Computed values

hexagonal HfNb2Mo3N6 in P-62m, no. 189 by DFT-LDA (remark: doubtful: it includes the strain energy of another functional's geometry) → formation energy referenced to the P-6m2 phases of NbMoN2 and HfMoN2 -9.412 meV/atom